Simulation summary

cubic ScPt(111) on top of cubic RuS2(100) | r2SCAN+rVV10 (remark: this method failed a lab check: work of separation) | W_sep: 2.56 J m-2
cubic Nb3Al2C(110) on top of cubic LuMg(110) | r2SCAN+rVV10 | W_sep: 3.09 J m-2 | shortest nearest-neighbor distance across the interface: 2.27 Å | contact potential difference V_CPD: 0.45 eV
fcc Ni(100) on orthorhombic Bi2SiO5(100) | r2SCAN+rVV10 with HSE06 band edges (remark: this method failed a lab check: a barrier's change between two metals on one substrate) | p-type Schottky barrier height: 2.40 eV
tetragonal CuMnAs(100) on orthorhombic AgCu2PS4(010) | r2SCAN+rVV10 with HSE06 band edges (remark: this method failed a lab check: a barrier's change between two metals on one substrate) | n-type Schottky barrier height: 1.55 eV | p-type Schottky barrier height: 0.94 eV
AuGa2 on ZnO(0001) | r2SCAN with HSE06 band edges (remark: this method failed its lab check) | n-type Schottky barrier height: -0.37 eV | p-type Schottky barrier height: 2.86 eV
Zr3Si2 on Si(001), with segregated Ga | DFT-r2SCAN | interface energy per unit area: 0.83 J m-2
4H-SiC covered by In2O3 | r2SCAN with hybrid band edges (remark: a learned potential made the glass; this method failed a lab check: barrier for electrons) | conduction band offset (CBO, In2O3 relative to 4H-SiC): -2.971 eV
Ir(001) on top of ZnAl2O4(001) | r2SCAN+rVV10 | interface distance d_int: 1.80 Å
crystalline NiTc/HfO2, with 4.5 interfacial O atoms per nm² | DFT-r2SCAN (remark: a learned potential made the glass) | Φ_m,vac (separated metal slab): 5.632 eV | work of separation with slabs frozen at the interface geometry: 2.334 J m-2
3C-SiC(110)–TiAl interface | r2SCAN with HSE06 band edges (remark: this method failed its lab check) | n-type Schottky barrier height: 0.40 eV | p-type Schottky barrier height: 1.82 eV
perovskite GdScO3(100) on orthorhombic GeSe(001) | r2SCAN+rVV10 with HSE06 band edges (remark: 4f levels left out) | valence-band offset (GdScO3 minus GeSe): -2.50 eV | conduction-band offset (GdScO3 minus GeSe): 2.45 eV
Tl(0001) on La2O3(0001) (A-type sesquioxide structure) | r2SCAN+rVV10 with HSE06 band edges | n-type Schottky barrier height: 1.92 eV
(010)-oriented NiGe contact on (001)-oriented germanium, with nitrogen substituted for germanium at the interface, 0.78×10¹⁴ atoms/cm² | DFT-r2SCAN (remark: another sort of site lies lower; the Fermi level reaches a band edge; an idealized interface; this method failed its lab check) | change in the conduction-band Schottky barrier with dopant segregation (doped − undoped): 0.00 eV
O-terminated diamond(111)–Nb2AlC interface | DFT-r2SCAN | interface energy per unit area: -4.45 J m-2
CuPd(110) on top of AlF3(01−12) | r2SCAN+rVV10 with HSE06 band edges | n-type Schottky barrier height: 2.21 eV
δ-Ni2Si(101) on top of orthorhombic CsO(010) | r2SCAN+rVV10 | shortest nearest-neighbor distance across the interface: 1.63 Å | interface dipole Δ: 2.48 eV
Pb(111) on top of Al-ended Nb2AlC(0001) | r2SCAN+rVV10 | W_sep: 1.60 J m-2 | work of adhesion (limited to the metal's work of cohesion): 0.93 J m-2 | angle of contact: 0 deg | interface distance d_int: 2.54 Å
trigonal Ti2O(0001) on tetragonal Zn3P2(101) | r2SCAN+rVV10 with HSE06 band edges (remark: this method failed a lab check: a barrier's change between two metals on one substrate) | n-type Schottky barrier height: 0.68 eV | p-type Schottky barrier height: 0.49 eV
cubic AlAs(110) on cubic La2O3(110) | r2SCAN+rVV10 with HSE06 band edges | valence-band offset (AlAs minus La2O3): 2.67 eV | conduction-band offset (AlAs minus La2O3): -0.26 eV
GaN(10-10)–LaTe interface | DFT-r2SCAN | interface energy per unit area: 0.78 J m-2
trigonal Sb2Te(0001) on tetragonal ZnP2(001) | r2SCAN+rVV10 with HSE06 band edges (remark: this method failed a lab check: a barrier's change between two metals on one substrate) | n-type Schottky barrier height: 1.12 eV | p-type Schottky barrier height: 1.01 eV
interface of BaTiO3 with NaTaO3, coherently strained to (001)-oriented NaTaO3 | a dielectric-dependent hybrid + spin-orbit coupling (remark: this method failed a lab check: barrier for electrons) | conduction-band offset (NaTaO3 minus BaTiO3): 0.552 eV
cubic MgTe2(100) on top of cubic In2O3(100) | r2SCAN+rVV10 | shortest nearest-neighbor distance across the interface: 1.88 Å
crystalline Ta3Ni on amorphous ZrO2 | r2SCAN with HSE06 band edges (remark: a learned potential made the glass; doubtful) | p-type Schottky barrier height: 4.105 eV